PBEsol run on NbMo₂ in #139 finished: phonon-limited resistivity along the most conductive direction at 300 K = 4.44 μΩ-cm, ratio of the largest to the smallest principal resistivity = 1.22, resistivity due to phonon scattering at 77 K, calculated with Ziman's formula = 0.49 μΩ-cm, phonon-limited (1/ρ)(dρ/dT) at T = 300 K = 0.384 % per K, Drude scattering time τ at 300 K = 18.5 fs, PBEsol plasma energy = 7.49 eV
Boltzmann equation in PET-MAD, on a structure that the potential relaxed and DFT didn't run on Sr₄Cu₂O₇ in #14, temperature: 300 finished: coherence (tunnelling) conductivity normalised to total κL at 300 K (BTE, MLIP force constants) = 11.96 %, four-phonon scattering fraction for heat-carrying phonons at 300 K (BTE, MLIP) = 7.7 %, Λ50 at 300 K (phonon BTE, MLIP) = 25.9 nm, lattice contribution to the a-axis thermal conductivity at 300 K (MLFF + BTE) = 3.92 W/(m K), lattice contribution to the thermal conductivity along b at 300 K (Boltzmann transport, ML interatomic potential) = 2.95 W/(m K), lattice contribution to the c-axis thermal conductivity at 300 K from Boltzmann transport theory with a machine learning potential (MLP) = 3.17 W/(m K)
r²SCAN run on NaYMgTeSe₂(01-15) surface in #160 (remark: may be polar) finished: surface energy σ = 0.5 J/m²
r²SCAN run on Mn₃Al₆C₂ in #139 finished: average volume per atom = 13 Å3/atom
HSE06 run on Cs₂ZnSnTe₄ in #9 finished: calculated smallest valence-to-conduction band separation at the same k-point = 1.32 eV, calculated band gap including spin-orbit coupling = 1.17 eV
r²SCAN run on CuAl₃SiAs₄Te in #1 finished: density ρ = 4.34 g/cc, energy above the convex hull of competing phases = 38 meV per atom, cohesive energy of the solid = 3.70 eV atom⁻¹
r2SCAN+rVV10 run on SnBi2Sb2 in R-3m, (01-12) surface finished: surface energy σ = 0.5 J/m²
r²SCAN run on Ga₃PTe₃ in #9 finished: calculated VBM–CBM gap = 0.8 eV